| crystal | system | theory | remark | result |
|---|---|---|---|---|
| OH/NH-terminated β-Si3N4(0001) with 6.0 OH nm⁻² and 6.0 NH nm⁻² | C atom (in C12H33HfN4; bonded to 3 H and N; C-N 1.48 Å) of reacted Hf(NEtMe)4 (turned into C12H33HfN4 (with H from the slab, on O)), coverage 0.67 per nm² | r²SCAN on r²SCAN+rVV10 geometries | the surface is metastable, as it has a lower form; other products may be lower | Bader charge of C (ground state) 0.28 e; Bader charge of C (with the core hole, counting its charge) -0.80 e; adsorbate's gain of Bader electrons with the core hole (which overstates the charge transfer) 0.07 |
| SiHI2 adsorbed on the silicon-terminated (112) face of tetragonal WSi2 already covered with 6.4 bromine atoms per square nanometer | 1.24 nm² cell | rev-vdW-DF2 | the surface itself rearranges; the layer rearranges into a higher form than its reference, and a lower one may exist; the layer has a lower arrangement that the search missed | shortest bond from adsorbate Si to surface Si 2.41 Å; longest I-Si bond length within the adsorbate 2.47 Å; Si-H bond length within the adsorbate 1.50 Å |